crystal & symmetry & case & method & remark & result \\
\hline
aluminium nitride (AlN) & - & Zn–Be complex (Zn_Al–Be_Al), charge +1, spin 3/2, about Cs symmetry, nucleus: N with 1 Be at 1.77 Å, 2 Al at 1.92 Å and 1 Zn at 2.17 Å, 3.11 Å from the atom with the most spin & r2SCAN on HSE06 geometries & a lower, rearranged state exists; a state with opposed spins is lower; the ground state is unsure & quadrupole coupling eQVzz/h of ¹⁴N 5.14 MHz; net spin on the atom (in its Voronoi cell) 0.594 electrons \\
hydroxyl-terminated wurtzite ZnO(0001) with bridging OH at a surface density of 5.6 nm⁻² & - & surface Zn atom (bonded to 3 O, and to S of the adsorbate; 1.2 Å below the adsorbate-free surface's top heavy atom) beside the adsorbed product of the step OH* + H2S → SH* + H2O, 0.92 nm⁻² coverage & r2SCAN on r2SCAN+rVV10 geometries & the slab has an unscreened polarization field; the product may have lower forms & Bader charge of Zn (ground state) 1.17 e; Bader charge of Zn (with the core hole, counting its charge) 1.73 e \\
antipolar orthorhombic Pbca ZrO2 with a europium cation fraction of 6.25% and a compensating oxygen-vacancy concentration of 1.56% of O sites & - & σ = 0, single SQS configuration, Zr30Eu2O63 & DFT-LDA & not checked against measurements & energy relative to the polar Pca21 phase -7.5 meV per formula unit \\
HfZrO4 & Pc & vacancy of O next to interstitial H, on the O site with 1 Hf + 2 Zr neighbours at a mean 2.11 Å, net spin 0 μB at charge -1 and 1 μB at charge -2, in a metastable form at charge -1 & r2SCAN meta-GGA & this method missed its lab check & transition level above valence band (-1/-2) 4.22 eV; transition level below conduction band (-1/-2) 0.24 eV \\
gaseous SiCl3(OtBu) & - & name: (tert-butoxy)trichlorosilane & binary-encounter-Bethe (BEB) theory on Hartree-Fock orbitals with an ωB97M-V threshold & this method missed its lab check & peak total electron-impact ionization cross section 22.3 Å² \\
an O vacancy in amorphous In-Sn oxide (In:Sn = 1:1) & - & 12 sampled sites that can trap electrons, Fermi level at the conduction band minimum & DD-PBE0 & a learned potential made the glass; not checked against measurements & share of sites whose stable charge is 0 58 %; share of sites whose stable charge is +2 42 % \\
F at the coincidence interface of Ru(0001) with O-terminated α-quartz SiO2(0001) & - & one solute atom per 0.82 nm², matched at 13:4 surface cells, rotated by 13.9°, SiO2 strained by -0.9% and -0.9% & DFT (PBEsol) & not checked against measurements; an idealized interface, with no sites tried inside the SiO2; a lower, rearranged form isn't counted; may depend strongly on the coverage & segregation energy from a substitutional site in bulk Ru (negative if bound) (most stable site) -4.22 eV \\
bond cleavage in H2O* to yield OH* and H* on Ir(211) with an acetylacetonate adlayer of 1.6 ligands nm⁻² & - & 1.82 nm² cell, acac: acetylacetonate & optB88-vdW//rev-vdW-DF2 & the same calculation in rev-vdW-DF2 missed its lab check on clean surfaces' barriers; the layer has a lower arrangement that the search missed; counts from the reactant's rearranged layer; the top may be too high, as its layer is in a higher form than the reactant's; the search may have missed a lower arrangement of the layer; any barrier to entering the layer is left out & energy of the transition state relative to the gas-phase reactant -0.04 eV \\
2D PbSnSSe sheet with the SnS prototype structure, Sn and S on the upper face and Pb and Se on the lower face & - & diagonal-polar structure, own optimized cell & DFT-LDA & not checked against measurements & energy relative to the polar form 5.85 meV per 4-atom cell \\
the reaction SiHCl3* → SiCl3* + H* on Si-terminated CoSi2(111) precovered with 3.4 acac per nm² & - & 1.49 nm² cell, acac: acetylacetonate & RPBE//rev-vdW-DF2 & the layer has a lower arrangement that the search missed; counts from the reactant's rearranged layer; the barrier may be too low, as DFT didn't follow the whole path; a lower path may have been missed & energy of the transition state relative to the gas-phase reactant 3.18 eV \\
SiO2(101) (α-cristobalite, 4.9 single silanols/nm²) & - & band of the skeletal bend at CH bonded to two C and Ru (mixed with the Ru-C stretch of C bonded to O and Ru; skeletal bend at Ru bonded to six C and O; the lower in wavenumber of 2 such; one mode per cell) at the reacting site after the step Ru(chd)(CO)3 → Ru(chd)(CO)2* + CO (chd = 1,3-cyclohexadiene), cell area 1.6 nm² & r2SCAN+rVV10 & such values missed their lab check in r2SCAN+rVV10; the product may have lower forms & harmonic wavenumber 548 cm-1 \\
cubic yttrium sesquioxide & No. 206 & vacancy–N complex (V_Y–N_O), charge +1, C1 symmetry, local vibrational mode: the highest of 3 found about its light atoms & r2SCAN meta-GGA & its lab check passed, but had no case like this; the defect has a further local mode, which wasn't calculated & isotope shift of the harmonic wavenumber (¹⁵N in place of ¹⁴N at the defect's N) -19.8 cm-1 \\
the aqueous cleavage of the B-O bond of B(OH)F-OSi(OH)3 (a cluster model of borosilicate glass) by water (helped by H3PO4) & - & 3 further explicit waters, etchant at 1 mol/L, a second alternative to the lowest path found, associative path & ωB97M-V/SMD//B3LYP-D4 & this method missed its lab check & Gibbs energy barrier at 25 °C (largest rise from the reactants or any minimum reached first) 58.7 kJ/mol \\
CH3C(CH)CH3* → CH3C(C)CH3* + H* on the Si-terminated Mo5Si3(110) surface & - & - & r2SCAN+rVV10//rev-vdW-DF2 & the same calculation in rev-vdW-DF2 missed its lab check & activation barrier from the adsorbed reactant 0.80 eV \\
O_i point defect near the interface of a-Al2O3 on a-SiO2 & - & d = 5.5 Å from interface 1 into a-SiO2, bonding: 2 Si (q = +1), 2 Si (q = -2) & r2SCAN meta-GGA & one site in one model; a metastable level in HSE06; includes a wider rearrangement of the stack; the defect moves or rebonds away from this site; not converged with the cell's size; its depth differs with its charge; the same calculation in HSE06 missed its lab check & transition level above valence band of amorphous Al2O3 (0/-1) 1.06 eV; transition level above valence band of amorphous Al2O3 (-1/-2) 0.33 eV \\
rhodium aluminide (RhAl) & No. 221 & vacancy-mediated migration of Ag, replacing rhodium, with a rhodium-site vacancy as its partner & RPBE on r2SCAN geometries & not checked against measurements; an upper bound; activation energies built on it missed their lab check & migration barrier (in all three dimensions) 3.09 eV; top of the highest hop in which the guest moves (above the lowest guest-vacancy pair) 2.00 eV \\
the reaction Al(acac)Cl* → AlCl* + acac* on Al-terminated Ni2Al3(10-11) & - & acac: acetylacetonate & r2SCAN+rVV10//rev-vdW-DF2 & the same calculation in rev-vdW-DF2 missed its lab check; no saddle was found on the path & energy of the proposed path's top above the adsorbed reactant 1.24 eV \\
rutile tin(IV) oxide & - & substitutional Si on the Sn site, charge 0, D2h symmetry, local vibrational mode: the 2nd highest of 3, mostly of atoms other than the defect's Si, in a phonon gap & RPBE at r2SCAN's lattice & its lab check passed, but had no case like this; may lie within the host's longitudinal optical band & harmonic wavenumber 410 cm-1 \\
HfB2 & P6/mmm & (10-10) surface, AlB2-type structure, 16.3 Å slab, relaxed in the 1×1 cell, cut between atomic planes 0.91 Å apart, with Hf outermost on one side and B on the other, on the side cut with Hf outermost, for the B atom 1.72 Å below the outermost atom & r2SCAN meta-GGA & r2SCAN probably overstates the clean faces' magnetism & outward displacement from the bulk site 0.02 Å; lateral displacement from the bulk site 0.00 Å; Bader charge -0.87 e; shortest B-B distance 1.811 Å \\
Rh(111) (clean surface) & - & ordered monolayer of the thiol C6H6S (R-SH → RS* + ½ H2, R = phenyl), 4.6 molecules per square nanometre, with 2 in the computational cell & optB88-vdW on rev-vdW-DF2 geometries & this kind of calculation missed its lab check; such changes were mostly too negative; noisy by about 0.05 eV & change in work function on coating -2.21 eV \\
sinoite (disilicon dinitride oxide) & - & P–P complex (P_Si–P_Si), charge +1, spin 1/2, about C1 symmetry, nucleus: N with 1 P at 1.67 Å and 2 Si at 1.75 Å, 1.67 Å from the atom with the most spin & r2SCAN on HSE06 geometries & this charge is never the stable one & quadrupole coupling eQVzz/h of ¹⁴N -2.82 MHz; net spin on the atom (in its Voronoi cell) 0.066 electrons \\
boron nitride (BN) & - & N primary knock-on atom (PKA), hexagonal BN structure, bonded to 3 B, 192-atom cell at 0 K, at r2SCAN+rVV10's lattice & r2SCAN molecular dynamics & not checked against measurements & mean threshold displacement energy (for any lasting damage, over 6 random directions) 25.7 eV; lowest threshold displacement energy (for any lasting damage, of 10 directions tried) 23.7 eV; mean threshold displacement energy (for a Frenkel pair, not necessarily of the struck atom, over 6 random directions) 25.7 eV; lowest threshold displacement energy (for a Frenkel pair, not necessarily of the struck atom, of 10 directions tried) 23.7 eV \\
HfO2/SiO2 on Si0.75Ge0.25(001) strained to Si & - & added S atom (bonded to 1 Si at 2.06 Å and 1 Ge at 2.31 Å with an angle of 96°; 0.1 Å into the Si0.75Ge0.25 from the Si0.75Ge0.25/SiO2 interface at the channel's upper face) at a Si dangling bond (backed by one Ge, one O and one Si) with added S (charge +1; at the Si0.75Ge0.25/SiO2 interface at the channel's upper face) in a stack & HSE06 ΔSCF & atoms' shifts narrowly missed their lab check; one small model of the interface; the alloy is an ordered stand-in; the defect has rebonded away from its first site & core-level S 2p3/2 binding energy (from the valence band maximum of Si0.75Ge0.25, calibrated to one measured line) 161.83 eV \\
dimerized (100) face of Si0.5Ge0.5, each dimer carrying OH on its silicon atom and H on its germanium atom, with the OH groups zigzagging from side to side along the row & - & F atom (in C4F6; bonded to C; F-C 1.31 Å; one of 3 alike) of reacted hexafluorobutadiene (inserted into a surface Ge-Si bond), 0.82 nm⁻² coverage & r2SCAN on r2SCAN+rVV10 geometries & one random arrangement of the alloy; other products may be lower; less sure, as electrons probably drifted into a level that the hole pulls down & Bader charge of F (with the core hole, counting its charge) 0.07 e; adsorbate's gain of Bader electrons with the core hole (which overstates the charge transfer) 0.25 \\
Me-amd adsorbed on Ru(10-15) precovered with 11.8 O per nm² & - & 1.35 nm² cell, Me-amd: N,N'-dimethylacetamidinate & rev-vdW-DF2 & the search may have missed a lower arrangement of the layer & net Bader charge on the adsorbate -0.01 e; work function change on adsorption -1.43 eV; highest harmonic wavenumber of the adsorbate 3076 cm-1 \\
OH/H-terminated Si(100)-(2×1) (one of each per dimer, all OH on the same side of the dimer row) & - & reaction O-H* + O-Sn(NMe2)3* → (O)2Sn(NMe2)2* + HNMe2 (later ligand exchange; following O-H* + Sn(NMe2)4 → O-Sn(NMe2)3* + HNMe2; the grafted Sn is bonded to one O of the surface), 1.18 nm² supercell & transition-state theory on r2SCAN+rVV10 & this method missed its lab check on barriers; may be largely strain & log10 of the rate constant of crossing the barrier in s⁻¹ (100 °C) 8.0; log10 of the rate constant of crossing the barrier in s⁻¹ (200 °C) 8.9; log10 of the rate constant of crossing the barrier in s⁻¹ (300 °C) 9.5; log10 of the rate constant of crossing the barrier in s⁻¹ (400 °C) 9.9 \\
single O vacancy in the near-interface region of an amorphous SiO2/(010)-oriented β-Ga2O3 structure & - & site in the amorphous SiO2 film, 4.3 Å off interface 1, CN = 2 (Si) & r2SCAN meta-GGA & one site in one model; a metastable level in HSE06; the same calculation in HSE06 missed its lab check & transition level above valence band of β-Ga2O3 (+1/0) 0.53 eV \\
vacancy on the Si site with added H near the Si2N2O/Si(001) interface & - & depth in Si = 3.5 Å, relative to interface 1 & r2SCAN meta-GGA & one site in one model; a broken-symmetry spin state; the same calculation in HSE06 missed its lab check & transition level above valence band of Si (0/-1) 0.57 eV \\
Ge(100)-(2×1), with one H on each dimer atom & - & etch step (*Ge)2(*GeH)Ge• + Cl2(g) → (*Ge)2(*GeH)GeCl + Cl(g) (the dangling bond taking Cl from Cl2), 1.28 nm² cell & r2SCAN+rVV10 & its k-points omit Γ, so the gap may be too wide & highest occupied level of the slab (before the step, relative to vacuum) -4.93 eV; lowest unoccupied level of the slab (before the step, relative to vacuum) -4.18 eV \\
Cl loss from adsorbed SiH3Cl to give SiH3* and Cl* on the Co/Si termination of CoSi(100) after preadsorption of 4.3 PF3/nm² & - & surface cell area 1.17 nm² & rev-vdW-DF2 & - & Si-Cl distance in the transition state (breaking bond) 2.88 Å; magnitude of the transition state's imaginary frequency (rigid slab) 117 cm-1; net Bader charge on the adsorbate in the transition state -0.36 e; zero-point correction to the forward barrier -0.02 eV \\
polar orthorhombic ZrO2 with Ce substituting for 6.25% of the cations & - & film orientation (001), biaxial strain +3%, one Zr30Ce2O64 SQS, switching path: uniform, polar ↔ spacer layer swap & r2SCAN meta-GGA & the same calculation in r2SCAN+rVV10 missed its lab check; real films switch at far lower fields & intrinsic coercive field from the path's steepest slope (forward) 27.8 MV/cm; intrinsic coercive field from the path's steepest slope (backward) 24.3 MV/cm \\
gaseous Co(SiCl3)(CO) & - & name: carbonyl(trichlorosilyl)cobalt & ωB97M-V//ωB97X-D3(BJ) & not checked against measurements; unsure, as CCSD(T) disagrees; spin-contaminated & vertical electron affinity 1.57 eV \\